First-principles data

Within PET-OMat-S (machine-learned potential), ZrTaCo6Al4 (space group Pmm2) is found to have a lowest optical phonon at the zone centre (negative if imaginary) of 110.9 cm⁻¹. Within DFT-PBEsol, theta-NTa (space group #187) ((0001) biaxial strain, ε = -2%) is found to have a lowest optical phonon at the zone centre (negative if imaginary) of 556.0 cm⁻¹. Within DFT (LDA), trigonal AlGaSb$_{2}$ (space group #156) ((11$\bar{2}$0) biaxial strain, ε = -4.5%) is found to have a lowest optical phonon at the zone centre (negative if imaginary) of 28.90 cm⁻¹. hexagonal MoS$_{8}$W$_{3}$ (space group #187) (uniaxial strain ε = +1% along [1$\bar{1}$00]) was studied in r²SCAN+rVV10, where its lowest optical phonon at the zone centre (negative if imaginary) equals 17.24 cm⁻¹. Within MACE-MPA-0 (machine-learned potential), tetragonal O$_{6}$PbSnTi$_{2}$ (space group #123) (using the PbSnZr$_{2}$O$_{6}$ cell parameters) is found to have a lowest optical phonon at the zone centre (negative if imaginary) of -345.8 cm⁻¹. Within DFT (r2SCAN), hexagonal Na$_{3}$Sb (+1.5% (0001) biaxial strain, out-of-plane dimension fixed) is found to have a lowest optical phonon at the zone centre (negative if imaginary) of 46.36 cm⁻¹. Within SevenNet-0 (machine-learned potential), Li2TaPO6 (space group R3) is found to have a lowest optical phonon at the zone centre (negative if imaginary) of 192.2 cm⁻¹. Within SevenNet-l3i5 (machine-learned potential), orthorhombic CrN$_{2}$Ti (space group #25) (using the TiWN$_{2}$ cell parameters) is found to have a lowest optical phonon at the zone centre (negative if imaginary) of -226.8 cm⁻¹. Within BLYP, akimotoite (MgSiO3) (space group R-3) (+3% biaxial strain in the (0001) plane) is found to have a lowest optical phonon at the zone centre (negative if imaginary) of 242.1 cm⁻¹. Within DFT-PBE, C1b AuMnSb (remark: not the ground state) is found to have a lowest optical phonon at the zone centre (negative if imaginary) of 118.1 cm⁻¹. Within PET-OMat-S (machine-learned potential), rhombohedral CdSe$_{2}$Sn (space group #166) is found to have a lowest optical phonon at the zone centre (negative if imaginary) of 41.19 cm⁻¹. Within PET-MAD-S 1.6+D3(BJ) (machine-learned potential), KNbO3 (space group Pm-3m) is found to have a lowest optical phonon at the zone centre (negative if imaginary) of -198.2 cm⁻¹.